* LiBaAlAs2 in Fddd, (102) surface: DFT (r2SCAN) (remark: perhaps lowered by a distortion) surface energy 0.58 J/m2
* V4Si9 in C222: DFT (r2SCAN) (remark: the magnetic order is undecided) largest atomic moment 0.36 μB, magnetisation 0.04 T, size of the spin polarisation at Fermi level 8 %, lead of parallel spins over the best other order 0.0 meV per magnetic atom
* Cs3NaSe in Pm-3m, neutral Cs vacancy: r2SCAN+rVV10 change of the net moment by a vacancy 0.97 μB
* Al3Co4LuY4 in Pm, No. 6: DFT (r2SCAN) density 6.05 g/cm³, energy above competing phases 62 meV/atom, cohesive energy 4.48 eV/atom, states at Fermi level 0.54 per eV per atom